Cu6Hf2TaAs6 [P-31m] by optPBE-vdW -> mean density of states in a window of roughly ±0.4 eV centred on EF 0.387 states/eV per atom
Ti8AgPdZn2 [I4/mmm], -1% uniaxial strain along [001] by DFT-HSE06 -> mean density of states in a window of roughly ±0.4 eV centred on EF 0.428 states/eV per atom
TiAu4 [Pnma], +1.5% biaxial strain in the (001) plane, other dimensions held by DFT-r2SCAN -> mean density of states in a window of roughly ±0.4 eV centred on EF 0.446 states/eV per atom, direction-averaged in-plane stress σip (positive for tension) 4.788 GPa
TaZr3SnO10 [R3m] by SCAN+rVV10 -> mean density of states in a window of roughly ±0.4 eV centred on EF 0.131 states/eV per atom
Fe3Mn2Pt4Ni3 [P2/m, No. 10] by DFT-PBEsol (remark: not the ground state) -> mean density of states in a window of roughly ±0.4 eV centred on EF 1.061 states/eV per atom, spin polarization around the Fermi energy -6.56 %, largest local magnetic moment (spin contribution) 3.053 μ_B
Ti3Pd2Ni2P4 [Pm] by DFT-PBEsol -> mean density of states in a window of roughly ±0.4 eV centred on EF 0.441 states/eV per atom
NbVIr10 [C2/m, No. 12], with the lattice vectors of ZrNbIr10 by HISS -> mean density of states in a window of roughly ±0.4 eV centred on EF 0.451 states/eV per atom
Ge5Se7 [C2/m], +3% uniaxial strain along [100] by MS-PBEl -> mean density of states in a window of roughly ±0.4 eV centred on EF 0.276 states/eV per atom